First-principles data

[binary-encounter-Bethe (BEB) theory on G0W0 levels//ωB97X-D3(BJ)] gaseous Mo(NH2), name: amidomolybdenum (remark: not checked against measurements; a structure keeps a stray imaginary mode): total EI cross section (8 eV) = 0.243 Å², total EI cross section (10 eV) = 1.30 Å², total EI cross section (12 eV) = 2.51 Å², total EI cross section (15 eV) = 4.16 Å², total EI cross section (20 eV) = 6.33 Å², total EI cross section (30 eV) = 8.74 Å²
[TASK] silicon vacancy near the interface between SiO2 and Si(001) in model 3, site with 4 bonded Si neighbours, 4.9 Å into Si from interface 1 (remark: one site in one model; a nearby site is lower; a lower state of another sort isn't counted; the same calculation in HSE06 missed its lab check): trap energy E_T − E_V for the -1/-2 transition, referenced to the Si valence band = 0.52 eV
[BEEF-vdW on rescaled rev-vdW-DF2 geometries] atomic N on the Sc-terminated ScSi(010) surface, axes c < a < b, 1.7 N atoms/nm², most stable site (remark: the same calculation in rev-vdW-DF2 missed its lab check on pure metals; run without spin, though it may be magnetic): E_ad of N with μ_N = E(NH3) − (3/2) E(H2) (gas-phase molecules, negative if exothermic) = 0.11 eV
[PBEsol ΔSCF on r²SCAN geometries] zinc-blende ZnS [F-43m], Al on Zn's site next to a vacancy of S, charge -1, atom: S with 1 Al at 2.32 Å and 3 Zn at 2.33 to 2.38 Å, 2.3 Å from the defect (remark: such values missed their lab check, which had only other elements): ΔBE(S 2p) vs. defect-free bulk = -0.24 eV
[rev-vdW-DF2] the reaction SiH2Cl2* → SiHCl2* + H* on Ni-terminated δ-Ni2Si(100) (axes b < a < c) precovered with 13.4 Si per nm², 1.05 nm² cell (remark: not checked against measurements; the surface itself rearranges): ΔE_rxn (species adsorbed separately) = -1.34 eV
[HSE06] nitrogen replacing O at the (011) twin boundary in monoclinic HfO2, q = -1, areal solute density of 1 per 1.13 nm² (remark: not checked against measurements; no finite-size charge correction; the two grains differ in potential): solute segregation energy to the energetically preferred site from a substitutional site in bulk HfO2 (negative if bound) = -0.56 eV
[r²SCAN ΔSCF on r²SCAN+rVV10 geometries] clean Ti(0001), O atom (in C2H5O; bonded to C, and to 3 Ti of the surface) of reacted EtOH (split into C2H5O (on Ti) and H (on Ti)), adsorbed at an areal density of 0.84/nm² (remark: not checked against measurements; other products may be lower): core-level O 1s binding-energy shift (relative to O bonded to H and C in gaseous EtOH, after adding the adsorbate-free surface's work function) = -1.87 eV, initial-state part of the O 1s shift (relative to O bonded to H and C in gaseous EtOH, after adding the adsorbate-free surface's work function) = 2.21 eV, final-state (screening) part of the O 1s shift (relative to O bonded to H and C in gaseous EtOH, after adding the adsorbate-free surface's work function) = -4.08 eV
[CCSD(T)//ωB97X-D3(BJ)] gaseous MoCl3(OEt), name: trichloro(ethoxo)molybdenum (remark: not checked against measurements): ionisation energy (vertical) = 8.20 eV, adiabatic ionisation potential (AIP) = 7.90 eV, VEA = 1.38 eV, adiabatic electron affinity = 2.41 eV, anion vertical detachment energy = 3.19 eV
[r2SCAN] cubic GaP, substitutional mercury on the gallium site, most stable configuration of each charge state (remark: not checked against measurements): relaxation volume in charge state 0 = 8.5 Å3, formation energy sensitivity to equibiaxial tensile strain in the (001) plane for the defect with charge 0, ∂E_form/∂ε = -53 meV/%, lowest slope of formation energy vs. tensile strain among defect orientations, uniaxial stress along [110], charge 0 = -49 meV/%, highest slope of formation energy vs. tensile strain among defect orientations, uniaxial stress along [110], charge 0 = -3 meV/%
[r²SCAN+rVV10 on rev-vdW-DF2 geometries] clean Ir(111), ordered monolayer of the carboxylic acid C11H5F17O2 (R-COOH → RCOO* + ½ H2, R = 1H,1H,2H,2H-perfluorodecyl), areal density 3.14 nm⁻², 2-molecule supercell (remark: not checked against measurements): substrate workfunction (WF) before SAM deposition = 5.64 eV
[RPBE on r²SCAN geometries] initially clean Cu(111) with 6.1 I atoms added per nm², recoil ejection of CuI from the surface, kick along the outward normal to the group CuI as a whole with ligands that it shared with its neighbours, which has 9 Cu-Cu and 2 I-Cu bonds to the surface and whose Cu lies 2.22 Å below the highest atom, 0.66 nm² cell at 0 K (remark: the same calculation in r2SCAN missed its lab check on differences between elements' cohesive energies): E_removal (neutral CuI to infinite separation, unrelaxed) = 2.88 eV
[r²SCAN-D4/SMD//B3LYP-D4] Si-O bond cleavage of Si(OH)F2-OH by aqueous HF together with H3PO4, 3 more waters included explicitly, 1 mol dm⁻³ etchant with its components already associated, proceeds associatively (remark: this method missed its lab check; a structure keeps a stray imaginary mode): G_rel of the 3rd TS (Si-O bond-breaking step, T = 25 °C, zero at isolated reactants) = 19.4 kJ mol⁻¹
[transition-state theory with Eckart tunneling on PW6B95-D3(BJ)//ωB97X-D3(BJ)] the gas-phase oxidative addition Ru(CH2CHCH2)2 + NH3 → RuH(CH2CHCH2)2(NH2) (remark: the same calculation in ωB97M-V missed its lab check on rates; may be far slower at low pressure): log10 k_HPL at 100 °C (k in cm³/molecule/s) = -17.6, log10 k_HPL at 200 °C (k in cm³/molecule/s) = -16.9, log10 k_HPL at 300 °C (k in cm³/molecule/s) = -16.3, log10 k_HPL at 400 °C (k in cm³/molecule/s) = -15.9
[RPBE on r²SCAN geometries] rearranged a-Si3N4 slab with NH2 and NH species, one impact of a neutral 25 eV He atom, incident along the normal, aimed at a point 0.1 Å from the highest Si atom, on a line that passes 0.60 Å from H 0.7 Å above the top and 0.66 Å from N at the top, slab at 0 K, at the moment of the greatest force on the projectile (remark: not checked against measurements; one trajectory, not a mean; a learned potential made the glass): system potential energy measured from that of the unperturbed target and the free projectile = 10.68 eV
[HSE06 (partly with r²SCAN force constants) + T-matrix and Boltzmann transport] wurtzite ZnO [P63mc], Pt on Zn's site, charge -1, 1 unpaired electron, Pt relaxed off the site, no free-carrier scattering, averaged over directions (remark: the same calculation in r2SCAN missed its lab check on dopants that give free carriers; the defect's scattering is probably a little low; leaves out scattering by the defect's spin or reorientation): defect density required to reduce the lattice thermal conductivity by 10% at 300 K = 4.2e+18 cm^-3, defect density required to reduce the lattice thermal conductivity by 50% at 300 K = 6.7e+19 cm^-3
[PBEsol on r²SCAN geometries] NbSi2 [P6222, #180], gold diffusing by the vacancy mechanism, Nb-site substitutional–vacancy pair, vacancy also on the Nb site (remark: not checked against measurements; an upper bound; activation energies built on it missed their lab check): activation energy for migration in the [001] direction = 5.10 eV, upper bound on the barrier to 3D long-range migration, E_m = 5.44 eV, highest transition-state energy among the impurity hops, referenced to the ground-state impurity–vacancy complex = 1.27 eV
[HSE06 on r²SCAN geometries] non-crystalline In–Ga–Zn oxide with [In]:[Ga]:[Zn] = 5:1:6, O atom (bonded to 1 Ga and 3 Zn; 3.57 Å from the defect) at an O vacancy with one H 2.7 Å away (charge -1; as H on metal; the missing O was bonded to 1 In and 3 Zn; the metals nearest to the vacant site are Zn at 1.6 Å, Zn at 1.8 Å, In at 2.0 Å, Zn at 2.2 Å and Zn at 3.1 Å) (remark: such values missed their lab check; a learned potential made the glass; it may ionize in a larger cell; metals trap two of the electrons, and in HSE06 such forms are almost never as stable as charge +1): C_Q (e²qQ/h) of ¹⁷O = -4.04 MHz
[LAK on r²SCAN geometries] non-crystalline In–Ga–Zn oxide with [In]:[Ga]:[Zn] = 1:1:2, O atom (bonded to 2 In and 2 Zn; 3.82 Å from the defect) at an O vacancy (charge 0; the missing O was bonded to 1 In and 2 Zn; nearest metals Zn at 1.6 Å, Zn at 1.6 Å, In at 2.1 Å, Zn at 2.8 Å and In at 3.0 Å) (remark: such values missed their lab check; a learned potential made the glass): C_Q (e²qQ/h) of ¹⁷O = 2.17 MHz
[LC-ωPBE-D3(BJ)/SMD//B3LYP-D4] Si–O bond cleavage in Si(OH)3-OSi(OH)2F (a cluster model of SiO2) by HF together with H3O⁺ in aqueous solution, 3 more waters included explicitly, 1 mol dm⁻³ etchant with its components already associated, proceeds associatively (remark: this method missed its lab check; in ωB97M-V/SMD it lies below a neighboring minimum, so is no barrier from that side): ΔG(separated reactants → TS2) at 25 °C (H transfer) = 44.8 kJ mol⁻¹, Gibbs energy of the third activated complex (breaking of the Si-O bond and transfer of H) minus that of the separated reactants at 25 °C = 47.2 kJ mol⁻¹
[HISS] corundum (Al2O3), platinum at an interstitial site, M_tot = 1 μ_B at q = -1, M_tot = 0 μ_B at q = -2, metastable state at q = -2 (remark: one charge is never the lowest (negative U); such values missed their lab check): reorganization energy in charge state -1, from the optimized geometry of charge state -2 = 1.59 eV, S (q = -1, from the q = -2 geometry) = 50, effective mode energy in charge state -1, one-dimensional -1/-2 configuration coordinate = 26 meV, reorganization energy in charge state -2, from the optimized geometry of charge state -1 = 1.83 eV, S (q = -2, from the q = -1 geometry) = 37, effective mode energy in charge state -2, one-dimensional -1/-2 configuration coordinate = 44 meV
[rev-vdW-DF2//r²SCAN+rVV10] SiH2Cl2 on OH/H-terminated AlN(10-10), one OH per top Al and one H per top N, associative (non-dissociative) adsorption at 1.08 nm⁻² (remark: not checked against measurements; the surface is metastable, as it has a lower form): adsorption energy (negative if bound) = -0.47 eV
[r²SCAN+rVV10] Cl-Si(100) surface (2×1, 1 Cl on each dimer atom), etch step Cl2(g) → Cl (held as an anion, near the surface but with no covalent bond to it) + Cl (on the site's own Si and its neighbour Si), with the surface's Si-Si (the named bond) parted (the first reaction of Cl2 near the Si-Si dimer bond of (*Si)2(*SiCl)SiCl; biaxially strained by -2%), periodic slab with a lateral area of 1.14 nm²: TS bond distance of the Cl–Cl bond cleaved in the reaction = 2.13 Å
[RPBE on r²SCAN geometries] ZrC [Fm-3m, #225], silver diffusing by the vacancy mechanism, C-site substitutional–vacancy pair, vacancy also on the C site (remark: not checked against measurements; activation energies built on it missed their lab check): migration barrier in all three dimensions = 3.14 eV, highest transition-state energy among the impurity hops, referenced to the ground-state impurity–vacancy complex = 1.94 eV
[PBEsol] (21-34) twin boundary in hcp hafnium (remark: the same calculation in r2SCAN missed its lab check): grain boundary energy per unit area = 0.901 J m-2